DFT results

Compound, Case, Method, Remark, Result
NdLuO3 perovskite, "SG Pnma, stress = 0", r2SCAN+rVV10, not checked against measurements, average length of the bonds to neodymium 2.433 Å; shortest Nd bond length 2.324 Å; CN_eff(Nd) 5.7; largest neodymium shift from the ideal position 0.35 Å; average length of the bonds to lutetium 2.184 Å; shortest Lu bond length 2.167 Å
ilmenite phase of NdGaO3, "relaxed to zero stress, R-3 symmetry", r2SCAN+rVV10, not checked against measurements; the ilmenite-type cell's phonons weren't tested, average length of the bonds to neodymium 2.358 Å; CN_eff(Nd) 5.5; average length of the bonds to gallium 2.020 Å; CN_eff(Ga) 5.9